First-principles data

Calculations on the (001) facet of cubic KF (potassium fluoride) (Fm-3m, no. 225) (film 10.8 angstroms in thickness) with PET-MAD-S 1.6+D3(BJ) (machine-learned potential) yield a surface energy of 0.34 J/m2. With MACE-MPA-0 (machine-learned potential), we obtain for the (10-10) facet of trigonal barium titanium niobium sulfide (Ba2TiNbS6) (P-3m1, no. 164) (film 17.3 angstroms in thickness) a surface energy of 0.24 J/m2. Experimentally, Ti (P63/mmc) has a mean surface energy of 1.7 J/m². With DFT-LDA, we obtain for the (11-20) facet of α-titanium (P6_3/mmc, no. 194) (film 5.8 angstroms in thickness) a surface energy of 2.38 J/m2. With DFT (PBE), we obtain for the (110) facet of cubic KRbAu2 intermetallic (Fm-3m, no. 225) (film 8.7 angstroms in thickness) a surface energy of 0.16 J/m2. With DFT (PBEsol), we obtain for the (100) facet of orthorhombic gallium aluminum oxide (GaAlO3) (Pmn2_1, no. 31) (film 9.2 angstroms in thickness) (remark: doubtful: the cells may differ in a second way, such as a distortion that only some of them made, so their differences needn't come from the stated change) a surface energy of 0.94 J/m2. Experiment gives ZrO2 (amorphous) a mean surface energy of 0.7 J/m² (surface enthalpy, derived from experimental data). Calculations on the (100) facet of polar orthorhombic zirconia (film 10.6 angstroms in thickness) with AM05 (remark: doubtful: it includes the strain energy of another functional's geometry) yield a surface energy of 1.42 J/m2. Calculations on the (10-10) facet of trigonal cobalt nickel silicide (CoNi2Si6) (P-3m1, no. 164) (film 9.9 angstroms in thickness) with DFT (PBE) yield a surface energy of 1.51 J/m2. With MACE-MPA-0 (machine-learned potential), we obtain for the (010) facet of monoclinic LaTaO4 (lanthanum tantalate) (P2/c, no. 13) (film 17.0 angstroms in thickness) a surface energy of 0.58 J/m2. With DFT (PBEsol), we obtain for the (11-20) surface of GeSiCSn (R3m) (3.8 Å film) (remark: doubtful: it includes the strain energy of another functional's geometry) a surface energy of 0.91 J/m2. With DFT-LDA, we obtain for the (10-10) facet of NiAs-type chromium antimonide (film 10.3 angstroms in thickness) (remark: doubtful: it includes the strain energy of another functional's geometry) a surface energy of 1.27 J/m2. As measured, CaF2 (Fm-3m) has a surface energy of 0.45 J/m² (298 K). With DFT (PBE), we obtain for the (010) facet of orthorhombic CaF2 (calcium fluoride) (Pmc2_1, no. 26) (film 12.5 angstroms in thickness) a surface energy of 0.63 J/m2. Calculations on the (11-20) facet of rhombohedral Al3In2P3As2 (R3m, no. 160) (film 6.1 angstroms in thickness) with revPBE+D3(BJ) (remark: doubtful: it includes the strain energy of another functional's geometry) yield a surface energy of 1.08 J/m2.